Computed values

* VSnS4 (space group C2/m), sheet, 2 layers: HSE06+D3(BJ) net magnetization 0.17 μ_B/atom